| Crystal | System | Method | Remark | Reaction barrier measured from the adsorbed reactant [eV] | Transition-state energy referenced to the vapor-phase reactant [eV] |
|---|---|---|---|---|---|
| the reaction SiH3I* → SiH3* + I* on Si-terminated C54-TiSi2(111) precovered with 15.4 Si per nm² | 1.36 nm² cell | r²SCAN+rVV10//rev-vdW-DF2 | the same calculation in rev-vdW-DF2 missed its lab check on clean surfaces' barriers; the surface itself rearranges; the layer is metastable | 0.39 | -0.08 |